First-principles data

Within r2SCAN+rVV10, Rb3GeCl7 (P4/mbm) is found to have an electron density of states mass of 1.6 m_e, an effective density of conduction states at 300 K of 5.1e+19 per cm³, a distance to the next conduction band of 0.05 eV, a hole mass of 9.5 m_e, a hole density of states mass of 20 m_e and an effective density of valence states at 300 K of 2.2e+21 per cm³.